DFT results

* perovskite SrTiO3 with 4 Ba for Sr in 8 formula units, one quasi-random cell, (001) film at -2% biaxial strain, space group P42mc, pseudocubic axes a ≤ b: PBEsol on r²SCAN+rVV10 geometries (remark: not checked against measurements; for one orientation of the dopants) average strontium Born charge along a 2.58 e, average Born dynamical charge of Sr along b 2.58 e, Born effective charge along c averaged over all Sr ions 2.63 e, average barium Born charge along a 2.73 e, average Born dynamical charge of Ba along b 2.73 e, Born effective charge along c averaged over all Ba ions 2.89 e
* Y-doped wurtzite Al0.83Sc0.17N with Y on 8.33% of cation sites, no applied stress, one SQS realization with cell contents Al36Sc8Y4N48: HSE06 hybrid DFT (remark: the same calculation in r2SCAN+rVV10 missed its lab check) optical dielectric constant normal to the c-axis 4.65, ε∞,∥ 4.83
* NiSi2, A step (close-packed, with a square microfacet) on the (111) surface, fluorite structure, unreconstructed, terraces terminated by a complete Si-Ni-Si trilayer, single-layer step, from vicinal (335) with terrace width 12.1 Å, third most stable edge termination in PBEsol at mid-range chemical potentials, lowest-coordinated atom 4-fold Ni, Si deficit of 1 per period relative to bulk plus terraces: r²SCAN+rVV10 on rescaled PBEsol geometries (remark: this method missed its lab check) E_step per period (μ halfway between the pure-element limits) 1021 meV, step line energy at the midpoint of the chemical potential range bounded by the pure elements 268.6 meV/Å, step formation energy per period in the Ni-rich limit (μ_Ni of pure Ni) 750 meV, step formation energy per period in the Si-rich limit (μ_Si of pure Si) 1293 meV
* standard-density a-SiO2 network prepared by the bond-switch technique, one H2O molecule, transition state at a single cell's bottleneck: centre to nearest atom of the empty glass 2.37 Å, ring composition 7 Si and 7 O, shortest guest–glass separation H···O 1.72 Å: r²SCAN+rVV10 (remark: the glass is a bond-switching model) harmonic vibrational frequency of the guest's highest mode with the glass atoms frozen 3840 cm⁻¹, 2nd largest harmonic wavenumber of the guest species with the host immobilized 3740 cm⁻¹, 3rd largest harmonic wavenumber of the guest species with the host immobilized 1630 cm⁻¹, 4th highest harmonic frequency of the guest (host atoms fixed) 520 cm⁻¹, 5th highest harmonic frequency of the guest (host atoms fixed) 400 cm⁻¹, 6th highest harmonic frequency of the guest (host atoms fixed) 330 cm⁻¹
* alpha-Al2O3 (R-3c), F–vacancy defect pair (F_O–V_O), charge 0, spin 1/2, about C1 symmetry, nucleus: Al with 4 O at 1.84 to 1.97 Å and 1 F at 2.07 Å, 2.62 Å from the atom with the most spin: PBEsol on HSE06 geometries (remark: the sign means little, as η is near 1) ²⁷Al quadrupolar coupling constant -10.1 MHz
* low-density a-InGaZnO4 model with ρ = 5.24 g·cm⁻³, In atom (neighbours O at 2.11, 2.11, 2.17, 2.19 and 2.34 Å; H at 2.38 Å; nearest metal Ga at 2.84 Å; 2.38 Å from the defect) at interstitial H (charge 0; as H on metal; nearest metals Zn at 1.8 Å, In at 2.4 Å, Zn at 2.6 Å, In at 2.7 Å and Zn at 2.8 Å): LAK on r²SCAN geometries (remark: a learned potential made the glass; the structure isn't a minimum in HSE06; the isotropic part lacks core polarization; this form is never the stable one in HSE06) isotropic hyperfine interaction with the indium-115 nucleus -33.4 MHz, principal hyperfine parameter Aii of ¹¹⁵In (smallest in magnitude) -16.8 MHz, principal ¹¹⁵In hyperfine coupling constant of intermediate magnitude -41.2 MHz, largest-magnitude principal value of the ¹¹⁵In hyperfine tensor -42.2 MHz
* the gas-phase dissociation Ru(acac)2 → Ru(acac) + acac, acac: acetylacetonato: ωB97M-V//ωB97X-D3(BJ) (remark: not checked against measurements; a ground state's spin is unsure) dissociation energy at 0 K 4.42 eV
* AsBaPt (P213), r²SCAN geometry: PBEsol + Boltzmann transport with a constant mean free path (remark: the same calculation in r2SCAN missed its lab check; without dispersion, so weakly bound layers or chains may lie too far apart; the mean Hall coefficient's sign depends on the scattering that is assumed) ordinary RH at 295 K (low-field limit, negative if electron-like) 28.9 ×10⁻¹⁰ m³/C